Calculated properties

bare Au(111) substrate, ordered monolayer of C6H6O (R-OH → RO* + ½ H2, R = phenyl), Γ = 3.43 molecules nm⁻², 1/cell
functional: r2SCAN+rVV10 on rev-vdW-DF2 geometries
remark: not checked against measurements; without the herringbone reconstruction
reaction energy per molecule (from the uncoated surface and the gas, negative if favourable): 0.28 eV
work function of the uncoated surface: 5.28 eV